Calculated properties

compound  symmetry  system  theory  calculated band gap [eV]  experiment
Pt1 Rh3  No. 123  -  HSE  0.00  -
O2 Rb2 Zn1  No. 72  -  r²SCANh  3.44  -
Al5As2P3  R3m  +1.5% biaxial strain in the (0001) plane  HSE  2.06  -
P1 Sb1 Si1 Zn1  No. 24  using the ZnSiPAs cell parameters  ωB97X  5.02  -
Ga1 Ge1 O3  No. 162  using the GaSiO₃ cell parameters  GGA-PBEsol  3.47  -
Ba2 S3 Sr1  No. 164  -  revTPSS  2.26  -
ordered Mg₀.₈Hg₀.₂S₀.₂Se₀.₈  No. 160  -  HSE  1.71  -
Ag2 Be1 Pb1 Se1 Te3  No. 1  -  SCAN+rVV10  0.00  -
Be1 S1  No. 136  -  HSE  4.31  Be1 S1 (F-43m): band gap 5.5 eV
Pb2LaNbO6  I4/m  -  vdW-DF  1.74  -
Pb2HfTiO6  Imm2  at 4 GPa  PBEsol+U  1.36  -
Ge1 Ni2  No. 59  -  HSE  0.00  -
Ba3S2Te  P-3m1  -  SOGGA11-X  3.90  -
ordered Ge₀.₂₅Si₀.₇₅  No. 10  ε_biax = -1.5% in the (010) plane  HSE  0.60  -
As1 Bi1 La3 Sb1  No. 15  pressure: 1.5 GPa  HSE  0.00  -
Ag2 Al8 Rh1 Ti1  No. 89  using the TiRhCu₂Al₈ cell parameters  r²SCAN+D3(BJ)-ATM  0.00  -
Cu4 La4 O4 S1 Se3  No. 99  -  GGA-PBEsol  1.44  -
Sn2HfTe6  C2/m  -  optPBE-vdW  0.00  -
Au1 Pt1 Si2 Sr1  No. 119  using the SrAuCuSi₂ cell parameters  GGA-PBEsol  0.00  -
MgSn8  I4/mmm  -  HSE12s  0.00  -
S6 Sn2 Zr1  No. 148  -  HSE06+D3(BJ)  1.25  -
ordered CuIn₀.₅Al₀.₅S₂  No. 121  -  GGA-PBEsol  0.53  -
Bi1 K2 Mg2 Sb1  No. 99  -  vdW-DF  0.81  -
Ca2 Ni2 Zn1  No. 71  ε_biax = -0.8% in the (100) plane  HSE  0.00  -